hexagonal GaN, F interstitial defect adjacent to a H interstitial defect (F_i–H_i), charge +1, spin 1/2, about C1 symmetry, nucleus: Ga with 4 N at 1.92 to 1.95 Å, 4.38 Å from the atom with the most spin; PBEsol on HSE06 geometries (remark: a lower, rearranged state exists); nuclear quadrupole coupling constant (NQCC) of gallium-69: 4.81 MHz; net unpaired spin inside the atomic Voronoi polyhedron: 0.004 electrons